With GGA-PBEsol, we obtain for a free-standing 2D crystal of ordered PtS0.5Se1.5 a theoretical band gap of 1.4 eV.
With PBEsol+DMFT, we obtain for Pb3TaTi2O9 (P-3m1) a theoretical band gap of 0.0 eV.
Calculations on B19 MoPt with GGA-PBEsol yield a density of states within about 0.2 eV of the Fermi level of 0.718 states/eV per atom, a mean Fermi velocity of 3.728 10⁵ m/s, a shear modulus (Hill average) of 157.3 GPa, a Young's modulus (Hill average) of 402.9 GPa, a Poisson's ratio (Hill average) of 0.281 and a longitudinal speed of sound in a polycrystal of 5.639 km/s.
Calculations on hexagonal Pd2Te (P6_3/mmc) with HSE yield a theoretical band gap of 0.0 eV.
With HSE, we obtain for Hf4PbSe8Te2 (P3m1) (remark: doubtful: it includes the strain energy of another functional's geometry) an energy of formation of -1.1 eV per atom.
With r²SCAN, we obtain for trigonal Ti5Mo4 (P-3m1) (-2.4% (10-10) biaxial strain) a volume of 16 Å³ per atom.
Calculations on tetragonal SrZnBiF (P4/nmm) (+1.5% (001) biaxial strain) with Hartree-Fock yield a theoretical band gap of 5.2 eV.
Calculations on Tl2Se (P-3m1) with WC yield a bulk modulus of 23 GPa.